Computed values

compound & space group & system & measured & method & remark & result \\
\hline
RhLaSi$_3$ & I4mm, No. 107 & - & a = 4.269, c = 9.829 Å (BaNiSn3 type, powder x-ray diffraction) & r2SCAN & - & lattice parameter a 4.272 Å; unit-cell parameter c 9.868 Å \\
LuTe3 & Cmcm & r2SCAN structure, axes a < c < b & - & r2SCAN + SOC + Boltzmann transport with a constant mean free path & the same calculation in r2SCAN missed its lab check; without dispersion, so weakly bound layers or chains may lie too far apart; so anisotropic that a polycrystal's value can lie far from the mean; numerically unsure, as it hardly conducts in one direction & low-field ordinary Hall constant at 295 K for a field applied along the a direction (positive if hole-like) -2.13 ×10⁻¹⁰ m³/C; ordinary Hall effect (OHE) coefficient in a weak b-axis magnetic field at 295 K (negative for electrons) 0.057 ×10⁻¹⁰ m³/C; initial slope dρ_H/dB of the ordinary Hall resistivity at 295 K for B ∥ c (negative if electron-like) -13.3 ×10⁻¹⁰ m³/C; orientationally averaged weak-field ordinary Hall coefficient at 295 K -5.11 ×10⁻¹⁰ m³/C \\
SiGe (F-43m) with 6.25% of the Si atoms replaced by P (1.5×10²¹ cm⁻³) & - & ordered alloy, neutral dopants in a periodic supercell, undoped r2SCAN lattice parameters, without SOC & - & TASK on r2SCAN geometries & the same calculation in HSE06 missed its lab check & calculated carrier-induced bandgap shift at matched electron density (undoped host, uniform neutralising background) -0.048 eV \\
Al(111) with one Al atom 2.4 Å below the surface replaced by Co & - & - & - & rev-vdW-DF2 & a lower magnetic state may have been missed & h_Co above the clean-surface top atomic plane -2.54 Å; deviation of the cobalt atom from the regular lattice position 0.15 Å; Co–Al nearest-neighbour distance 2.63 Å; partial charge on Co from Bader analysis -1.12 e; maximal displacement magnitude among host atoms 0.14 Å \\
Al$_5$W & P6$_3$22, No. 182 & (10$\bar{1}$2) surface, outer planes as cut: Al2/Al2/AlW/Al2 at depths of 0.0/0.5/1.0/1.5 Å & - & RPBE//rev-vdW-DF2 & not checked against measurements & E$_{surf}$ (at mid-range chemical potentials) 1.49 J/m2 \\
β-phase Si$_3$N$_4$ (0001) surface with areal densities of 6.0 NH$_2$/nm² and 6.0 NH/nm² & - & band of the rock of NH2 bonded to two Si (one mode per cell) at the reacting site after the step N-H* + MoF6 → N-MoF5* + HF, slab model with a cell area of 1.5 nm² & - & PBEsol & not checked against measurements; the product may have lower forms; less sure, as it couples to atoms that were held & IR intensity per cell with the field normal to the surface 0.7 km/mol \\
amorphous In-Ga-Zn oxide (In:Ga:Zn = 5:1:3) & - & Zn atom (bonded to 4 O; 2.74 Å from the defect) at an O vacancy (charge 0; the missing O was bonded to 2 In and 2 Zn; nearest metals Zn at 1.7 Å, Zn at 1.8 Å, In at 2.4 Å, In at 2.7 Å and Zn at 2.7 Å) & - & HSE06 on r2SCAN geometries & such values missed their lab check; a learned potential made the glass & ⁶⁷Zn C_Q 24.8 MHz \\
silicon (100)-(2×1) whose dimers each hold one OH and one hydrogen, with all OH on the same side of the row & - & etch step (*Si)2(*SiH)Si(OH) + H2O(g) + H2O(g) → (*Si)(*SiH)Si(OH)2 + *SiH + H2O(g) (H2O breaking the Si-Si back bond, with a second H2O as the proton's relay), in-plane supercell area: 1.18 nm2 & - & r2SCAN+rVV10 & this method missed its lab check on barriers; a higher saddle may lie on the way & ΔE‡ relative to the adsorbed state 1.71 eV; transition state energy with respect to the separated reactants 0.35 eV; reverse barrier from the adsorbed products 1.35 eV \\
F_O defect in a-In-Ga-Zn-O with a cation ratio of In:Ga:Zn = 2:1:1 & - & O site with d(O–Zn) = 1.98 Å and d(O–In) = 2.07, 2.15, 2.28 Å in the defect-free cell, ε$_F$ at CBM, μ = ½E(F$_2$) and ½E(O$_2$) & - & HISS & a learned potential made the glass; not checked against measurements; one site in one model & formation energy of the defect in the +1 charge state -0.89 eV; formation energy of the defect in the -1 charge state -0.39 eV \\
O vacancy in the vicinity of the a-InGaZnO$_4$/a-SiO$_2$ interface (model no. 2) & - & 1.2 Å from interface 1 in a-InGaZnO$_4$, coordinated by 1 In and 2 Zn & - & r2SCAN & one site in one model; a metastable level in HSE06; the glass itself may hold the carrier; the same calculation in HSE06 missed its lab check & +1/0 trap level above the valence band edge of amorphous InGaZnO$_4$ 1.29 eV \\
a-InGaZnO$_4$ & - & O atom (bonded to 2 In and 1 Ga; 3.96 Å from the defect) at an O vacancy holding one H (charge +1; as H on metal; the missing O was bonded to 1 In, 1 Ga and 2 Zn; nearest metals Zn at 2.1 Å, Ga at 2.1 Å, In at 2.1 Å, Zn at 2.3 Å and Zn at 3.3 Å) & - & r2SCAN & such values missed their lab check; a learned potential made the glass & C_Q(¹⁷O) 3.70 MHz; η (EFG) 0.20 \\
CHOH(a) → COH(a) + H(a) on NiAl(110)-Al/Ni & - & - & - & optB88-vdW//rev-vdW-DF2 & the same calculation in rev-vdW-DF2 missed its lab check & forward activation barrier from the adsorbed reactant 0.90 eV \\